DFT results

1. the reaction Al(N(CH3)2)3* → Al(N(CH3)2)2* + N(CH3)2* on Al/Ni-terminated NiAl(110) precovered with 1.2 iPr-amd per nm², 1.64 nm² cell, iPr-amd: N,N'-diisopropylacetamidinate: optB88-vdW//rev-vdW-DF2 (remark: the same calculation in rev-vdW-DF2 missed its lab check on clean surfaces' barriers) intrinsic activation energy of the surface step, from the adsorbed reactant 0.83 eV, change in transition-state energy from the clean surface, with both energies relative to the gas 0.92 eV
2. CHNH$_2$* → CHNH* + H* on the Al-terminated Ni$_2$Al$_3$(10$\bar{1}$1) surface: RPBE//rev-vdW-DF2 intrinsic activation energy of the surface step, from the adsorbed reactant 1.16 eV